DFT results

ordered Mg2Ge0.5Si0.5 (space group R-3m, #166) by r²SCAN => electric field gradient Vzz at Ge 0.32 ×10²¹ V/m², EFG asymmetry parameter η at the Ge site 0.00, absolute value of the nuclear quadrupole coupling constant of germanium 1.52 MHz, highest nuclear quadrupole resonance frequency of germanium 0.253 MHz, electric field gradient Vzz at Si -0.13 ×10²¹ V/m², EFG asymmetry parameter η at the Si site 0.00
Ga6PtHf (space group R-3m, #166) by r²SCAN => gallium 4p occupation number per atom 2.0, mean energy of the filled gallium 4p states measured from the Fermi level -4.03 eV
OsTlO4 (space group I41/a, #88) by r²SCAN => oxygen 2p occupation number per atom 4.7, mean energy of the filled oxygen 2p states measured from the Fermi level -5.21 eV
Sn4Zn3AgBa2 (space group P-4m2, #115) by r²SCAN => reflectivity for light of wavelength 450 nm 55 %, reflectivity for light of wavelength 550 nm 52 %, reflectivity for light of wavelength 633 nm 50 %, reflectivity for light of wavelength 650 nm 50 %
Cr2CoIr8 (space group C2/m) by r²SCAN => mean net atomic charge of Cr from Bader analysis 1.04 e, mean net atomic charge of Co from Bader analysis 0.58 e, mean net atomic charge of Ir from Bader analysis -0.33 e
NbTaTi (space group Fmm2, #42) by r²SCAN => formation energy 0.0 eV atom⁻¹
Rb3Sr2UO6 (space group C2/m) by r2SCAN+U => average atomic basin volume of rubidium from Bader analysis 24.8 Å^3, average atomic basin volume of strontium from Bader analysis 17.4 Å^3, average atomic basin volume of uranium from Bader analysis 15.8 Å^3, average atomic basin volume of oxygen from Bader analysis 16.7 Å^3
C12H24Cl2N4NiO18Sr2 (space group P-1, #2) by r2SCAN+U+rVV10 => distance between the nearest oxygen and hydrogen atoms 0.97 Å, distance between the nearest carbon and hydrogen atoms 1.08 Å, distance between the nearest carbon and oxygen atoms 1.24 Å, distance between the nearest carbon and nitrogen atoms 1.33 Å, distance between the nearest nickel and nitrogen atoms 2.04 Å, distance between the nearest hydrogen and chlorine atoms 2.06 Å
BiTm2K3Se6 (space group C2/m, #12) by r2SCAN+rVV10 => conduction-band effective mass 0.77 m_0
AgIrSc2 (space group Fm-3m, #225) by r²SCAN => formation energy -0.7 eV atom⁻¹
Am2GeMoO8 (space group I-4) by r²SCAN => local magnetic moment on Mo 0.07 Bohr magnetons
AgLaSi (space group P63/mmc, #194) by r²SCAN => lanthanum 5d occupation number per atom 2.0, mean energy of the filled lanthanum 5d states measured from the Fermi level -2.56 eV, lanthanum 4f occupation number per atom 0.2, mean energy of the filled lanthanum 4f states measured from the Fermi level -1.79 eV, silver 4d occupation number per atom 9.7, mean energy of the filled silver 4d states measured from the Fermi level -5.55 eV